Task: estimate the DFT (PBEsol) result for the (010) face of InPtSr (space group Pnma, no. 62) (6.8 Å thick film).
Answer: mean density of states in a window of roughly ±0.2 eV centred on E<sub>F</sub> 0.516 states/eV per atom

Task: estimate the DFT-LDA result for Au<sub>3</sub>Pd<sub>2</sub>Ca<sub>2</sub> (space group C2/m, no. 12).
Answer: mean density of states in a window of roughly ±0.2 eV centred on E<sub>F</sub> 0.337 states/eV per atom

Q: What does v2-sregTM give for the (010) face of AlIr<sub>2</sub>Mg<sub>2</sub> (space group Immm, no. 71) (5.6 Å thick film) (remark: doubtful)?
A: The mean density of states in a window of roughly ±0.2 eV centred on E<sub>F</sub> is 0.358 states/eV per atom.

Task: estimate the TM result for the (110) face of ordered Hf<sub>0.2</sub>Ti<sub>0.8</sub>N (space group I4/mmm, no. 139) (4.3 Å thick film) (remark: doubtful).
Answer: mean density of states in a window of roughly ±0.2 eV centred on E<sub>F</sub> 0.548 states/eV per atom

Q: What does HSE12s give for Ag<sub>5</sub>ZrMg<sub>4</sub> (space group P4/mmm, no. 123)?
A: The mean density of states in a window of roughly ±0.2 eV centred on E<sub>F</sub> is 0.414 states/eV per atom.

Task: estimate the r2SCAN meta-GGA result for VTiN (space group P3m1, no. 156).
Answer: mean density of states in a window of roughly ±0.2 eV centred on E<sub>F</sub> 0.376 states/eV per atom, average v<sub>F</sub> 2.444 10⁵ m/s, shear modulus (VRH average) 127.4 GPa, Hill-averaged Young's modulus 322.2 GPa, single-crystal elastic constant C11 446.4 GPa and single-crystal elastic constant C12 130.9 GPa

Q: What does DFT (PBEsol) give for the (010) face of SnAu<sub>3</sub>Ag (space group C2/c, no. 15) (14.8 Å thick film)?
A: The mean density of states in a window of roughly ±0.2 eV centred on E<sub>F</sub> is 0.287 states/eV per atom.

Task: estimate the DFT (PBEsol) result for the (100) face of InNb<sub>8</sub> (space group I4/mmm, no. 139) (19.7 Å thick film).
Answer: mean density of states in a window of roughly ±0.2 eV centred on E<sub>F</sub> 1.052 states/eV per atom

Task: estimate the r2SCAN meta-GGA result for the (110) surface of MgRhCuSn (space group F-43m) (6.7 Å film) (remark: doubtful).
Answer: mean density of states in a window of roughly ±0.2 eV centred on E<sub>F</sub> 0.478 states/eV per atom

Q: What does DFT (PBEsol) give for NiRu<sub>5</sub>Nb<sub>4</sub> (space group C2/m, no. 12)?
A: The mean density of states in a window of roughly ±0.2 eV centred on E<sub>F</sub> is 0.696 states/eV per atom.

Task: estimate the DFT-LDA result for the (010) face of Mo<sub>3</sub>Ta<sub>5</sub> (space group C2/m, no. 12) (8.0 Å thick film).
Answer: mean density of states in a window of roughly ±0.2 eV centred on E<sub>F</sub> 1.034 states/eV per atom

Q: What does r2SCAN meta-GGA give for a (110) film of FeSi2 (about 8 Å thick, with Mn for the outermost Fe)?
A: The mean density of states in a window of roughly ±0.2 eV centred on E<sub>F</sub> is 0.497 states/eV per atom, the spin polarization near E<sub>F</sub> is -52.01 % and the maximum atom-resolved spin moment is 3.081 μB.

Task: estimate the r2SCAN meta-GGA result for HgNaCsF<sub>6</sub> (space group P312, no. 149).
Answer: mean density of states in a window of roughly ±0.2 eV centred on E<sub>F</sub> 1.205 states/eV per atom

Q: What does r2SCAN meta-GGA give for the (100) surface of Zr2AgAl2 (space group P4/mbm) (9.9 Å film)?
A: The mean density of states in a window of roughly ±0.2 eV centred on E<sub>F</sub> is 0.648 states/eV per atom.

Task: estimate the PBEsol+SOC result for CoSmSb<sub>2</sub> (space group P4/nmm, no. 129).
Answer: mean density of states in a window of roughly ±0.2 eV centred on E<sub>F</sub> 2.527 states/eV per atom, maximum atom-resolved spin moment 5.334 μB and largest orbital moment magnitude on any atom 1.920 μB

Task: estimate the HSE06 hybrid DFT result for the (001) surface of AuAg (space group Pmma) (20.0 Å film).
Answer: mean density of states in a window of roughly ±0.2 eV centred on E<sub>F</sub> 0.225 states/eV per atom